At the B3LYP-D4/C-PCM with no outer waters level, [Ga(C<sub>6</sub>H<sub>5</sub>O<sub>2</sub>)(H<sub>2</sub>O)<sub>4</sub>]²⁺(aq) (octahedral, singlet, ligand bound by 1 phenolic O and 1 phenolic OH, protonated at coordinated phenolic O; ligand, in any protonation state: catecholate) shows a bond length from Ga to the ligand's phenolic O of 1.881 Å, a bond length from Ga to the ligand's phenolic OH of 2.073 Å, a shortest bond length from Ga to water of 2.001 Å and a longest bond length from Ga to water of 2.028 Å.